PW6B95-D3(BJ)//ωB97X-D3(BJ) gives the gas-phase oxidative addition Rh(hfac)(CO)2 + SiH2Cl2 → RhH(SiHCl2)(hfac)(CO)2 (hfac: hexafluoroacetylacetonate) (remark: the same calculation in ωB97M-V missed its lab check on activation energies) an enthalpy of activation at 298 K (singlet pathway, from separated reactants) of 51.2 kJ mol⁻¹.
r2SCAN-D4//ωB97X-D3(BJ) gives the metathesis reaction Co(CH2CHCH2)(CO)3 + SiH(CH3)3 → CoH(CO)3 + Si(CH2CHCH2)(CH3)3 in the gas phase (remark: not checked against measurements) an enthalpy of activation at 298 K (singlet pathway, from separated reactants) of 140.5 kJ mol⁻¹.
r2SCAN-D4//ωB97X-D3(BJ) gives the gas-phase abstraction Rh(EtCp)(chd) + Br → Rh(cyclo[CH2CHCHCHCHCH])(EtCp) + HBr (chd: 1,3-cyclohexadiene) (remark: the same calculation in ωB97M-V missed its lab check on activation energies; the saddle lies below the separated products) a ΔH‡ (298 K, doublet path, vs. separated reactants) of -61.3 kJ mol⁻¹.
ωB97M-V//ωB97X-D3(BJ) predicts that the protolytic elimination of HF from W(CH3O)2F4 + CH3OH to form W(CH3O)3F3 in the gas phase (remark: this method missed its lab check on activation energies) has an enthalpy of activation at 298 K (singlet pathway, from separated reactants) of 47.3 kJ mol⁻¹.
PBE0-D3(BJ)//ωB97X-D3(BJ) predicts that the gas-phase abstraction Pt(MeCp)(CH3)3 + O → Pt(MeCp)(CH2)(CH3)2 + OH (remark: the same calculation in ωB97M-V missed its lab check on activation energies; the saddle lies below the separated products) has a H(TS) − H(separated reactants) at 298 K on the triplet (S = 1) surface of -23.2 kJ mol⁻¹.
ωB97M-V//ωB97X-D3(BJ) gives gas-phase protolytic ligand exchange between NbI5 and CH3CH(CH3)OH forming Nb(CH3CH(CH3)O)I4 and HI (remark: this method missed its lab check on activation energies) an enthalpy of activation at 298 K (singlet pathway, from separated reactants) of -6.6 kJ mol⁻¹.
CCSD(T)//ωB97X-D3(BJ) predicts that the gas-phase abstraction ReF6 + CH3 → ReF5 + CH3F (remark: the same calculation in ωB97M-V missed its lab check on activation energies; a large T1 diagnostic; strong spin-orbit coupling is left out; its basis overbinds saddles with such heavy atoms, so the barrier is probably too low) has a H(TS) − H(separated reactants) at 298 K on the triplet (S = 1) surface of 32.8 kJ mol⁻¹.
PBE0-D3(BJ)//ωB97X-D3(BJ) gives the silyl-transfer reaction HfI4 + Si2Cl6 → Hf(SiCl3)I3 + SiCl3I in the gas phase (remark: not checked against measurements) an enthalpy of activation at 298 K (singlet pathway, from separated reactants) of 169.9 kJ mol⁻¹.